Calculated properties

RuNiS$_4$ (P2$_1$/c, No. 14), C$_{\mathrm{i}}$ / r²SCAN (remark: with the framework broken) / binding energy of a single interstitial C atom -4.32 eV
ZnPdCa (Pnma, No. 62) / r²SCAN / crystallographic density D$_x$ 5.88 g/cc / crystal binding energy relative to isolated atoms 3.20 eV atom⁻¹ / electronic density of states at the Fermi level N(E$_F$) 0.346 per eV per atom
PbGe$_3$Se$_4$ (Pm, No. 6) / r2SCAN+rVV10 / volume 24.8 Å^3/atom
In$_{15}$PtAg$_{16}$Te$_{24}$Se$_8$ (P1, No. 1) / r2SCAN+rVV10 / ΔE$_f$ -0.33 eV atom⁻¹
Zr$_2$ScSi$_2$(221) (P4/mbm, No. 127) / r2SCAN+rVV10 / surface energy per unit area 2.09 J m-2
Sc$_4$Te$_5$ (C2/m, No. 12) / r²SCAN / volume 27.9 Å^3/atom
Cr3S4-type FeTi2S4 (C2/m) / r²SCAN / crystallographic density D$_x$ 3.92 g/cc / E$_{hull}$ (compound itself excluded from the hull) 2 meV/atom / crystal binding energy relative to isolated atoms 5.02 eV atom⁻¹ / electronic density of states at the Fermi level N(E$_F$) 0.39 per eV per atom [measured: density = 3.95 g/cm³ (heideite)]
Al$_2$HgO$_4$(311) (Fd$\bar{3}$m, No. 227) / r²SCAN / surface energy per unit area 1.10 J m-2
Y$_5$Si$_4$ (Pnma, No. 62) / r²SCAN / volume 23.6 Å^3/atom
Ti36Be (P-3m1), no spin / r²SCAN / volume 17.2 Å^3/atom
Li$_3$Mn$_2$P$_4$O$_{14}$ (P1, No. 1) / r2SCAN+U / shear modulus 39 GPa / modulus of elasticity in tension 98 GPa
Bi$_3$LaS$_6$ (P2$_1$/m, No. 11) / r2SCAN+rVV10 / shear modulus 20 GPa / modulus of elasticity in tension 53 GPa
BiAuBa$_2$ (Fm$\bar{3}$m, No. 225) / G0W0 with spin-orbit coupling / calculated E$_g$ 0.77 eV
GaAg$_2$TlTe$_4$(123) (I$\bar{4}$, No. 82) / r2SCAN+rVV10 (remark: may be polar) / surface energy per unit area 0.44 J m-2
ScCuSrTe$_3$(010) (Cmcm, No. 63) / r²SCAN / surface energy per unit area 0.45 J m-2
Li2CdGeO4 (Pmn21) / HSE06 / calculated minimum direct band gap 4.34 eV
BaWTeO5F2 (P21/c), (120) surface / r²SCAN (remark: perhaps lowered by a distortion) / surface energy per unit area 0.56 J m-2
Zr4V4Ni3Ru (Pm) / r²SCAN / ΔE$_f$ -0.28 eV atom⁻¹
Ti$_2$ZrGe (Cmcm, No. 63) / r²SCAN / crystallographic density D$_x$ 5.97 g/cc / E$_{hull}$ (compound itself excluded from the hull) 4 meV/atom / crystal binding energy relative to isolated atoms 5.35 eV atom⁻¹ / electronic density of states at the Fermi level N(E$_F$) 0.69 per eV per atom
HoTe$_3$ (holmium tritelluride) (Cmcm, No. 63) / r2SCAN+D3 / crystallographic density D$_x$ 7.71 g/cc / E$_{hull}$ (compound itself excluded from the hull) -19 meV/atom / electronic density of states at the Fermi level N(E$_F$) 0.19 per eV per atom
ZnMgCaP$_2$ (P3m1, No. 156) / HSE06 / calculated E$_g$ 1.91 eV
AlV(010) (Cmmm, No. 65) / r²SCAN / surface energy per unit area 1.72 J m-2
Rh$_2$CsP$_2$(001) (I4/mmm, No. 139) / r²SCAN / surface energy per unit area 0.34 J m-2
tetragonal silicon disulfide / DD-RSH-CAM / calculated E$_g$ 5.02 eV